Formula, System, Functional, Remark, Distance of the departing oxygen atom from the attacked germanium atom [Å], Distance between the attacked Ge and the F of the molecule [Å], d(F_molecule–H_transferred) [Å], r(leaving O···transferred H) [Å]
amorphous phase of GeO2, "reaction Ge-O + HF → Ge-F + H-O of one molecule with one Ge-O bond, at one 1.76 Å bond picked as typical, with the attacked Ge bonded to O at 1.74, O at 1.76, O at 1.76 and O at 1.77 Å, and the leaving O to 2 Ge at an angle of 126° to the bond, in the product", r²SCAN+rVV10, a learned potential made the glass; the attacked bond doesn't fully break, 2.02, 1.80, 2.11, 1.01